Calculated properties

DFT-r2SCAN gives VPd₅Cu₂ (I4/mmm) a DOS at EF of 0.63 per eV per atom.